DFT results

The coherent twin interface on the (111) plane in cubic AlSb (F-43m, #216) (rotational twin) was studied in DFT (r2SCAN), where its expansion normal to the fault equals 0.014 Å and its step in an electron's potential energy across the fault (going towards the cation face) equals 0.003 eV.